First-principles data

At the r2SCAN+U level, Mg30NiFeO32 (P4/mmm) (at 600 K) shows a frequency below which heat is carried (50%) of 91 cm-1 and a frequency below which heat is carried (90%) of 342 cm-1.
At the r2SCAN+rVV10 level, Zn2Sn2SbP3 (C2) (at 600 K) shows a frequency below which heat is carried (50%) of 45 cm-1 and a frequency below which heat is carried (90%) of 87 cm-1.
According to r2SCAN+rVV10, gold cyanide (No. 183) (T = 300 K) has a frequency below which heat is carried (50%) of 136 cm-1 and a frequency below which heat is carried (90%) of 190 cm-1.
According to r2SCAN+U, MnTi(PO4)2 (P21/m) (at 300 K) has a frequency below which heat is carried (50%) of 62 cm-1 and a frequency below which heat is carried (90%) of 187 cm-1.
According to DFT-r2SCAN, ScSe2 (C2/m) (at 300 K) has a frequency below which heat is carried (50%) of 53 cm-1 and a frequency below which heat is carried (90%) of 123 cm-1.
At the DFT-r2SCAN level, krieselite (Al$_2$GeO$_4$F$_2$) (T = 300 K) shows a frequency below which heat is carried (50%) of 94 cm-1 and a frequency below which heat is carried (90%) of 223 cm-1.
According to DFT-r2SCAN, WNa$_6$P$_4$ (No. 186) (T = 600 K) has a frequency below which heat is carried (50%) of 38 cm-1 and a frequency below which heat is carried (90%) of 94 cm-1.
At the r2SCAN+U level, Fe$_3$Ba$_2$O$_8$ (No. 2) (T = 300 K) shows a frequency below which heat is carried (50%) of 54 cm-1 and a frequency below which heat is carried (90%) of 291 cm-1.
At the DFT-r2SCAN level, indium fluoride (No. 167) (T = 300 K) shows a frequency below which heat is carried (50%) of 53 cm-1 and a frequency below which heat is carried (90%) of 166 cm-1.
At the DFT-r2SCAN level, MnCa$_5$S$_6$ (No. 12) (T = 300 K) shows a frequency below which heat is carried (50%) of 66 cm-1 and a frequency below which heat is carried (90%) of 251 cm-1.
According to r2SCAN+U, AlFeCu$_2$O$_4$ (No. 164) (T = 300 K) has a frequency below which heat is carried (50%) of 74 cm-1 and a frequency below which heat is carried (90%) of 268 cm-1.
At the r2SCAN+rVV10 level, Ag3TaTe2Se2 (Cmm2) (at 300 K) shows a frequency below which heat is carried (50%) of 18 cm-1 and a frequency below which heat is carried (90%) of 43 cm-1.